{"formula": "CuInP₂S₆ monolayer (CuInP₂S₆-type)", "case": "biaxial strain: -2%, polarization reversal: uniform, lattice: fixed", "xc": "r2SCAN+rVV10", "remark": "not checked against measurements", "switching barrier [meV per 10-atom cell]": 183.29}